Calculated properties

K2Li4Lu4O9 [C2/m] | DFT-HSE06 | heat of formation: -2.75 eV/atom
CdSnS [Pmn2_1] | r2SCAN+rVV10 | cell volume per atom: 28.1 Å^3/atom
Na2TiSe3 [C2/m] | r2SCAN+rVV10 | heat of formation: -1.35 eV/atom
Al4GeAs3 [P-43m] | DFT-r2SCAN | density: 3.62 g cm⁻³ | ΔE vs. competing phases: 113 meV atom⁻¹ | E_coh: 3.71 eV/atom | D(E_F): 0.60 per eV per atom
ZnCN2 [Cmc2_1] | DFT-r2SCAN | heat of formation: -0.14 eV/atom
Be2Si2As3P [C2] | DFT-r2SCAN | κ_L along a at room temperature (BTE, r2SCAN): 92.75 W/m·K | phonon thermal conductivity along b at room temperature from r²SCAN Boltzmann transport calculations: 90.58 W/m·K | c-axis lattice thermal conductivity at room temperature from the Boltzmann transport equation with r2SCAN: 88.62 W/m·K | r2SCAN BTE mean free path Λ_50 at 50% thermal conductivity accumulation at room temperature: 597.5 nm | average lattice thermal conductivity κ_L at room temperature without isotope scattering (Boltzmann transport equation, r2SCAN): 91.39 W/m·K | 4ph scattering rate Γ_4ph normalised by the total rate for heat-carrying modes at room temperature (BTE with r2SCAN force constants): 8.0 %
LaNi2P2 (102) [I4/mmm], ISPIN = 1 | DFT-r2SCAN | γ_surf: 1.02 J/m²
AgBiSnS3 [P3m1] | r2SCAN+rVV10 | density: 6.43 g cm⁻³ | ΔE vs. competing phases: 53 meV atom⁻¹ | E_coh: 3.42 eV/atom
SrCa3Al2Ge2O12 [Pm] | r2SCAN+rVV10 | shear modulus: 103 GPa | modulus of elasticity: 261 GPa
C40 WSi2 | Boltzmann equation in r2SCAN | off-diagonal share of the lattice thermal conductivity at room temperature from r2SCAN Boltzmann transport: 1.54 % | max-to-min anisotropy ratio of the phonon thermal conductivity at room temperature from r²SCAN BTE calculations: 1.42 | r2SCAN BTE phonon thermal conductivity κ_ph in the direction of poorest heat conduction at room temperature: 12.61 W/m·K | ⟨Γ/ω⟩ (phonon BTE, r2SCAN, 300 K): 0.72 % | mean phonon thermal conductivity at room temperature calculated with the r2SCAN functional: 14.4 W/m·K; vs measured: WSi2 (tetragonal, I4/mmm): thermal conductivity 45 W/(m K)
Na5Mn2AlF12 [P2_1/c] | a learned potential, harmonic, on a structure that the potential relaxed and DFT didn't | frequency of the softest zone-centre optic mode with a machine-learning interatomic potential (negative when imaginary): 31 cm⁻¹ | highest Γ-point phonon frequency without LO-TO splitting (machine-learning potential): 655 cm⁻¹ | MLIP-predicted frequency of the softest cell-doubling mode (negative for an unstable mode): 22 cm⁻¹ | maximum phonon frequency (machine-learning potential): 674 cm⁻¹ | average phonon frequency from a machine-learning interatomic potential: 262 cm⁻¹
ZnBeTe2 [P3m1] | DFT-r2SCAN | total magnetic moment per atom: 0.00 μB/atom
BeAl2GeN4 [Pmn2_1], temperature: 300 | DFT-r2SCAN | lattice thermal conductivity along the most conductive direction at room temperature (BTE, r2SCAN): 79.72 W/m·K | average lattice thermal conductivity κ_L at room temperature without isotope scattering (Boltzmann transport equation, r2SCAN): 85.02 W/m·K | 4ph scattering rate Γ_4ph normalised by the total rate for heat-carrying modes at room temperature (BTE with r2SCAN force constants): 1.4 % | r2SCAN BTE mean free path Λ_50 at 50% thermal conductivity accumulation at room temperature: 311.6 nm | κ_L along a at room temperature (BTE, r2SCAN): 79.72 W/m·K | phonon thermal conductivity along b at room temperature from r²SCAN Boltzmann transport calculations: 75.64 W/m·K
cooperite (PtS) | r2SCAN+rVV10 with the gap of HSE06, with independent particles | extinction coefficient k of the film at 248 nm: 2.33 | Re(ñ) of the film at 248 nm: 2.53
Rb4KTlCd2Ga2Se8 [P21] | DFT-HSE06 | calculated smallest direct gap: 2.62 eV | density: 4.41 g cm⁻³ | ΔE vs. competing phases: -1 meV atom⁻¹
Ba3LaAlGeO8 [Pc] | Slack's formula on r2SCAN's elastic constants | κ_lat at room temperature from Slack's equation: 2.8 W/m·K
ordered Ge0.9375Si0.0625 [F-43m] | DFT-r2SCAN | heat of formation: 0.00 eV/atom
(SF3)(BF4) [I-42m], (101) face | DFT-r2SCAN | γ_surf: 0.03 J/m²
Cu2ZnGeTe4 [Pc], temperature: 600, bands: hse06, carriers: holes, doping: 19 | strained cells' levels (r2SCAN, without spin-orbit coupling) | hole deformation potential: 2.5 eV
cinnabar-type HgTe | r2SCAN+rVV10 | density: 8.84 g cm⁻³ | ΔE vs. competing phases: 9 meV atom⁻¹ | E_coh: 1.78 eV/atom; vs measured: HgTe (F-43m): cohesive energy 1.6 eV per atom (298 K); HgTe (coloradoite, F-43m): density 8.04 g/cm³ (average value)
Y5N3S2 [R-3m] | DFT-r2SCAN | lowest of the three principal plasma energies: 2.47 eV | ratio of the second-largest to the largest principal plasma energy: 1 | flat-surface absorptance averaged over the solar spectrum: 54 % | visible light transmittance of a film 200 nm thick: 13 % | plasmonic quality factor −ε_1/ε_2 at 555 nm: 0.00 | reflectance R at λ = 555 nm: 4 %
CoBO3 [Ama2] | DFT-r2SCAN | density: 4.57 g cm⁻³ | ΔE vs. competing phases: 128 meV atom⁻¹ | E_coh: 5.69 eV/atom
TlI2 [P2_1/c] | r2SCAN+rVV10 | density: 6.01 g cm⁻³ | ΔE vs. competing phases: 51 meV atom⁻¹ | E_coh: 2.17 eV/atom
Sc6WO12 [R-3] | DFT-r2SCAN | cell volume per atom: 14.7 Å^3/atom